formula & space group & case & theory & remark & result \\
\hline
ScHfSn & P4/nmm & - & PET-OMat-S (machine-learned potential) & without LO-TO splitting & highest-frequency Γ mode without LO–TO splitting 200 cm-1 \\
VMo4 & R-3m & (0001) surface, 17.9 Å film & GGA-PBEsol & - & work function φ 4.00 eV \\
stibnite Sb2S3 & Pnma & V substituting for Sb (3-fold site), 6.25% V & r2SCAN+rVV10 & - & lattice parameter a 11.57 Å; lattice parameter b 3.853 Å; c lattice constant 10.79 Å; mean distance between the dopant and its 3 nearest neighbours 2.472 Å; atomic volume change ΔΩ/Ω_0 -2.541 % \\
Ti8PdSi2Sb4 & C2 & - & rMS-RPBEl & - & average DOS within approximately ±0.4 eV of the Fermi level 0.842 states/eV per atom \\
Ta5Mo2(0 0 1) & C2/m & 7.2 Å slab & PET-OMat-S (machine-learned potential) & - & specific surface energy 2.88 J/m² \\
Cu2InAlS2Se2 & C2 & (100) surface, 13.8 Å film & GGA-PBEsol & - & theoretical minimum direct band gap 1.024 eV \\
Sc2TiNi9 & P4/mmm & neutral B interstitial, 48-atom cell & GGA-PBEsol & - & average DOS within approximately ±0.4 eV of the Fermi level 0.759 states/eV per atom \\
TiW7O16 & P1 & - & GGA-PBEsol & - & heat of formation -1.91 eV/atom \\
PbSnPo2(10-10) & R-3m & 8.0 Å slab & HSE & - & electron affinity (EA) 3.93 eV \\
In7GaSe7S & Pm & neutral Se-site vacancy (site 2 of 7), 32-site supercell, all Δμ = 0 relative to the elemental phases & MACE-MPA-0+D3(BJ) (machine-learned potential) & - & defect formation enthalpy ΔH_f 2.27 eV \\
L12 Pt3Sn & - & Sn-site Si, Si doping level: 12.5% & GGA-PBEsol & - & average DOS within approximately ±0.4 eV of the Fermi level 0.352 states/eV per atom \\
CaAgAsO4 & I-4 & neutral F interstitial, 28-atom supercell & GGA-PBEsol & - & theoretical maximum bandgap in the neighbourhood of the Fermi energy 1.682 eV; theoretical ε(lowest unoccupied) − ε(highest occupied) 0.000 eV \\